{"compound": "RhIn5", "space_group": "I4/mcm", "system": "Mg substituting for In (10-fold site), 1 in 20", "method": "r2SCAN+rVV10", "density of electronic states g(E) within roughly 0.4 eV on either side of the Fermi level [states/eV per atom]": 0.412}
{"compound": "Sc4BiAs2", "space_group": "P21/m", "system": "neutral Bi vacancy, 28-atom cell", "method": "GGA-PBEsol", "density of electronic states g(E) within roughly 0.4 eV on either side of the Fermi level [states/eV per atom]": 0.743}
{"compound": "super-Cmcm InSb", "system": "substitutional tungsten on the indium site (WIn) (site 1 of 2), 1 in 12", "method": "MS-PBEl", "remark": "doubtful: the cells may differ in a second way, such as a distortion that only some of them made, so their differences needn't come from the stated change", "density of electronic states g(E) within roughly 0.4 eV on either side of the Fermi level [states/eV per atom]": 0.446}
{"compound": "Cu₇Zn", "space_group": "Fm-3m, no. 225", "method": "HSE12s", "density of electronic states g(E) within roughly 0.4 eV on either side of the Fermi level [states/eV per atom]": 0.215}
{"compound": "Ga₇Ni₅Sc", "space_group": "Imm2, no. 44", "system": "substitutional silicon on the gallium site (SiGa) (next to 7 Ga, 6 Ni and 1 Sc), 7.14% Si", "method": "r²SCAN", "remark": "doubtful: the average over energy may be far from the value at the Fermi level itself, and can even change the other way", "density of electronic states g(E) within roughly 0.4 eV on either side of the Fermi level [states/eV per atom]": 0.444}
{"compound": "Al₃Ir₂Mn", "space_group": "P4/mmm, no. 123", "system": "substitutional mercury on the aluminum site (HgAl) (8-fold site), 1 in 12", "method": "LDA+SOC", "density of electronic states g(E) within roughly 0.4 eV on either side of the Fermi level [states/eV per atom]": 0.449, "cell spin magnetic moment [μB]": 8.35, "largest local spin magnetic moment μ_spin [μB]": 2.084, "maximum magnitude of the site-projected orbital moment [μB]": 0.057}
{"compound": "Ti5Al11", "space_group": "Pmm2", "system": "Zn substituting for Al (site 2 of 11), 4.55% Zn", "method": "GGA-PBEsol", "density of electronic states g(E) within roughly 0.4 eV on either side of the Fermi level [states/eV per atom]": 0.723}
{"compound": "Mg₅Sr", "space_group": "P6/mmm, no. 191", "method": "DFT-LDA", "density of electronic states g(E) within roughly 0.4 eV on either side of the Fermi level [states/eV per atom]": 0.607}
{"compound": "AuGeLa₂", "space_group": "P4/mmm, no. 123", "system": "neutral lanthanum antisite on the gold site (LaAu), 32-atom cell", "method": "GGA-PBEsol", "density of electronic states g(E) within roughly 0.4 eV on either side of the Fermi level [states/eV per atom]": 0.923}
{"compound": "Ag₂Ca₂Zn", "space_group": "C2/m, no. 12", "method": "r²SCAN", "density of electronic states g(E) within roughly 0.4 eV on either side of the Fermi level [states/eV per atom]": 0.496}
{"compound": "Ag₆CaY₂", "space_group": "P6/mmm, no. 191", "system": "neutral yttrium antisite on the silver site (YAg), 27-atom cell", "method": "vdW-DF-cx", "density of electronic states g(E) within roughly 0.4 eV on either side of the Fermi level [states/eV per atom]": 0.652}
{"compound": "Bi₄InSe₇", "space_group": "P-3m1, no. 164", "system": "neutral selenium monovacancy (VSe) (site 2 of 4), 36-atom cell", "method": "r2SCAN+D3(BJ)", "density of electronic states g(E) within roughly 0.4 eV on either side of the Fermi level [states/eV per atom]": 0.178}